scalar-relativistic r2SCAN run on pair of neutral Ne and Na atoms in vacuum, lowest electronic state found, spin-unrestricted finished: net unpaired electron count at an internuclear distance of 0.1 Å = 3, net unpaired electron count at an internuclear distance of 0.125 Å = 1, net unpaired electron count at an internuclear distance of 0.15 Å = 1, net unpaired electron count at an internuclear distance of 0.2 Å = 1, net unpaired electron count at an internuclear distance of 0.25 Å = 3, net unpaired electron count at an internuclear distance of 0.3 Å = 3
optB88-vdW//r2SCAN+rVV10 run on bare W(110), reaction Mo(C6H6)2 → C12H11Mo* + H* (by C-H scission) at a full inhibitor layer of (dimethylamino)trimethylsilane (bound by SiMe3(NMe2) → SiC5H14N* + ½ H2; 2.0 per nm²), less one molecule per cell,, 1.48 nm² cell (remark: not checked against measurements; a structure isn't fully relaxed) finished: transition-state energy relative to the separated reactants = -2.66 eV, inhibitor-induced shift in transition-state energy (inhibited minus uninhibited surface, each at its best site) = 0.20 eV, energy change of reaction from isolated reactants to adsorbed products = -3.22 eV
PBEsol on r2SCAN geometries run on zinc(II) oxide in P63mc, hexagonal, Ca replacing Zn at the I1 fault, (0001) plane,, charge 0 (remark: not checked against measurements) finished: ΔE_seg (site adjacent to the fault plane, nearest position, negative = segregation favored) = -0.011 eV
BEEF-vdW on rescaled rev-vdW-DF2 geometries run on single In-for-Al substitution 4.3 Å under the mixed Al–Rh termination of RhAl(110) (remark: the same calculation in rev-vdW-DF2 missed its lab check on pure metals) finished: E_form(In_Al) with respect to InH3(g) − 3/2 H2(g) and solid Al = -0.01 eV
rev-vdW-DF2 run on layer of P adatoms on the Si-terminated (110) surface of Mo5Si3, 1.01 nm² cell (remark: not checked against measurements) finished: adsorbate formation energy averaged over the layer, 15.9 nm⁻², with chemical potentials set by PH3(g) and H2(g) = -0.42 eV, adsorbate formation energy averaged over the layer, 16.9 nm⁻², with chemical potentials set by PH3(g) and H2(g) = -0.39 eV, adsorbate formation energy averaged over the layer, 17.9 nm⁻², with chemical potentials set by PH3(g) and H2(g) = -0.33 eV
PBEsol on r2SCAN+rVV10 geometries run on a free-standing (-111) film of 5 cation layers cut from monoclinic (P21/c) ZrO2, with 6 H2O taken up on each face per 44 Å² cell (remark: the same calculation in r2SCAN+rVV10 missed its lab check) finished: surface energy σ (mean of both faces, relative to the crystal and free H2O at 0 K) = -0.97 J/m^2, reaction energy per H2O taken up by the bare film (negative if exothermic) = -0.946 eV
r2SCAN with semicore states run on InGaZnO4 in a low-density amorphous state at 4.75 g/cm³, O atom (bonded to 1 In, 1 Ga and 1 Zn at 1.85 to 2.11 Å), defect-free, quenched sample 2 (remark: such values missed their lab check; a learned potential made the glass) finished: oxygen-17 quadrupolar coupling C_Q = 5.20 MHz
r2SCAN+rVV10 on rescaled rev-vdW-DF2 geometries run on S in place of one Al atom 5.8 Å below the Al-terminated RuAl(100) surface (remark: the same calculation in rev-vdW-DF2 missed its lab check on pure metals) finished: substitution energy ΔE_sub (S reservoir: H2S gas minus H2, Al reservoir: solid Al) = 1.52 eV
harmonic transition-state theory on rev-vdW-DF2 run on Mo(cyclo[CCHCHCHCH])* dissociation on Si-terminated Mo3Si(110) (forming Mo* + cyclo[CCHCHCHCH]*) (remark: this method missed its lab check on barriers; a much lower path may exist) finished: base-10 logarithm of the forward reaction rate constant in s⁻¹ at 200 °C = -12.3, base-10 logarithm of the forward reaction rate constant in s⁻¹ at 300 °C = -7.7, base-10 logarithm of the forward reaction rate constant in s⁻¹ at 400 °C = -4.5, log10(k_rev/s⁻¹) at 300 °C, per site at unit coverages = 5.3
HSE06 on r2SCAN geometries run on amorphous In-Ga-Zn-O (In:Ga:Zn = 2:1:1), In atom (with a share of the trapped electrons; neighbours O at 2.17, 2.18 and 2.44 Å; H at 2.10 Å; nearest metal In at 3.03 Å; 1.89 Å from the defect) at an O vacancy holding one H (charge -1; as H on metal; the missing O was bonded to 2 In and 1 Ga; nearest metals In at 1.9 Å, Ga at 2.1 Å, In at 2.3 Å, Zn at 2.7 Å and Zn at 3.2 Å) (remark: such values missed their lab check, which had only other elements; a learned potential made the glass; it may ionize in a larger cell; metals trap two of the electrons, and in HSE06 such forms are almost never as stable as charge +1; the sign means little, as η is near 1) finished: nuclear quadrupole interaction constant C_Q(¹¹⁵In) = -274 MHz, asymmetry ηQ of the quadrupole coupling tensor = 0.99
r2SCAN + Landauer transport run on P solute at the bcc Mo Σ7 (321)[-111] STGB, substituting for Mo, 5.38 solute atoms per nm² (remark: this method missed its lab check on pure metals' clean boundaries; the solute changed the boundary's structure; may not be converged) finished: added area-specific resistance vs. the undoped boundary = 0.321 fΩ m², RA = 1.09 fΩ m², average electron reflection coefficient = 56.4 %, Landauer conductance per unit area = 0.5187 ×10¹⁵ S/m²
RPBE//r2SCAN+rVV10 run on otherwise clean Si(001)-2×1, with one P atom in the nearest like top site that isn't bonded to the site, reaction SiH2Cl* → SiHCl* + H* (decomposition of an adsorbed fragment; the group's H moves to a surface Si atom that is three or more bonds from its site, and its Si atom bonds to a surface Si atom that is two bonds from its site) at the two atoms of one dimer (Si-SiH2Cl and Si-Cl), 2.36 nm² cell (remark: not checked against measurements; a bare dimer is flat rather than buckled in some state) finished: reaction energy, E(products) − E(reactants) = -0.23 eV, energy of reaction to the product, lowest-energy site found = -0.67 eV
ωB97M-V//r2SCAN+rVV10 run on octafluorocyclobutane adsorbed on bare anatase TiO2(101), coverage 0.86 per nm², intact (remark: not checked against measurements) finished: adsorption energy (negative if bound) = -0.51 eV
rev-vdW-DF2 run on an adlayer of Cp on Al-terminated Al3Ti(110), 1.4 nm² cell (remark: not checked against measurements; the surface itself rearranges) finished: adsorbate formation energy averaged over the layer, 5.7 nm⁻², with chemical potentials set by CH4(g) and H2(g) = 6.11 eV
r2SCAN+rVV10 run on polar orthorhombic HfO2 (space group Pca2_1) with 12.5% of the cations replaced by Lu and 12.5% by Nb, stress-free, one quasi-random Hf24Lu4Nb4O64 cell finished: effective coordination number (ECN) of O = 3.3, average bond distance of O to its bonded neighbors = 2.123 Å
DFT-r2SCAN run on Al3Sc in Pm-3m, interstitial S, most stable site, S next to 5 Al, host Al displaced off the lattice sites, S taken from H2S with release of H2 (remark: not checked against measurements) finished: solution energy E_sol excluding zero-point energy = 2.29 eV, solution energy E_sol including zero-point energy = 2.20 eV